{"formula": "single Mo adatom on the Ru_0.75In_0.25 top layer of Ru(0001)", "xc": "transition-state theory on RPBE with PBEsol's prefactor", "remark": "not checked against measurements; the added element's arrangement is assumed", "hop frequency per pathway in the easiest direction at 25 °C [s⁻¹]": 2e-21, "hop frequency per pathway in the easiest direction at 100 °C [s⁻¹]": 9.7e-15, "hop frequency per pathway in the easiest direction at 250 °C [s⁻¹]": 4e-07, "hop frequency per pathway in the easiest direction at 400 °C [s⁻¹]": 0.0068}
{"formula": "a single Mo adatom on Cu(110)", "xc": "transition-state theory on r²SCAN+rVV10", "remark": "this method missed its lab check on barriers; the adatom is metastable, as it's lower once it enters or rearranges the surface; functionals disagree on its spin", "hop frequency per pathway in the easiest direction at 25 °C [s⁻¹]": 4.3e+09, "hop frequency per pathway in the easiest direction at 100 °C [s⁻¹]": 1.4e+10, "hop frequency per pathway in the easiest direction at 250 °C [s⁻¹]": 5.4e+10}
{"formula": "a single Cu adatom on Mo(110) with Pt in a quarter of its top layer", "xc": "transition-state theory on RPBE with r²SCAN+rVV10's prefactor", "remark": "not checked against measurements; the added element's arrangement is assumed", "hop frequency per pathway in the easiest direction at 25 °C [s⁻¹]": 1.8e+06, "hop frequency per pathway in the easiest direction at 100 °C [s⁻¹]": 3.2e+07, "hop frequency per pathway in the easiest direction at 250 °C [s⁻¹]": 8.2e+08, "hop frequency per pathway in the easiest direction at 400 °C [s⁻¹]": 5e+09}
{"formula": "single Cu adatom on the W_0.75Ge_0.25 top layer of W(110)", "xc": "transition-state theory on RPBE with r²SCAN+rVV10's prefactor", "remark": "not checked against measurements; the added element's arrangement is assumed", "hop frequency per pathway in the easiest direction at 25 °C [s⁻¹]": 260, "hop frequency per pathway in the easiest direction at 100 °C [s⁻¹]": 25000, "hop frequency per pathway in the easiest direction at 250 °C [s⁻¹]": 4.5e+06, "hop frequency per pathway in the easiest direction at 400 °C [s⁻¹]": 8e+07}